First-principles data

Calculations on the clean Al(110) surface after uptake of 2.2 O atoms/nm² (0.90 nm^2 surface supercell) with r²SCAN+rVV10 (remark: from a provisional projection) yield an average ICOHP of the O-Al bonds for added O coordinated to 3 Al of -5.02 eV and an ICOBI-derived mean bond order of O–Al bonds formed by added O having 3 Al in the first coordination shell of 0.49.